Calculated properties

Compound, System, Functional, Remark, Result
anatase TiO2 with 1 Sc for Ti and 1 Ta for Ti in 16 formula units, "lowest arrangement found, stress-free, space group Pmm2, the ideal anatase cell's axes a ≤ b", PBEsol on r2SCAN+rVV10 geometries, not checked against measurements, ⟨Z*_aa⟩ of Ti 6.48 e; ⟨Z*_bb⟩ of Ti 6.51 e; ⟨Z*_cc⟩ of Ti 5.59 e; ⟨Z*_aa⟩ of Sc 4.56 e; ⟨Z*_bb⟩ of Sc 4.42 e; ⟨Z*_cc⟩ of Sc 4.28 e
amorphous Si3N4 with 4.3 NH2 and 4.3 NH per nm², "reaction N-H* + AlCl3 → N-AlCl2* + HCl, 1.16 nm² cell", ωB97M-V//r2SCAN+rVV10, not checked against measurements; its edge-sharing tetrahedra may be unusually reactive; one patch of a glass that a learned potential made; the slab has a lower form, reaction energy between isolated reactants and isolated products -1.04 eV
"(Mg, Zr)-codoped GaN in the rocksalt structure (25% and 25% of cation sites, respectively)", "unstressed, disorder represented by a single Ga24Mg12Zr12N48 quasirandom cell", DFT-r2SCAN, not checked against measurements, a 4.376 angstrom
H-doped Ir(111) (one substitutional H in the topmost layer), "H sits at the side of the vacancy, whose formation is included", BEEF-vdW on rescaled rev-vdW-DF2 geometries, the same calculation in rev-vdW-DF2 missed its lab check on pure metals, "substitution energy (H taken from gaseous ½ H2, Ir returned to solid Ir) 1.12 eV; energy of segregation from the corresponding site 4.4 Å deep to this site (negative if favorable) -1.11 eV"